At the SevenNet-l3i5 (machine-learned potential) level, tetragonal FeMnVTi in P4mm shows a lowest ω$_{opt}$(Γ) (< 0 if imaginary) of 116.1 cm^-1.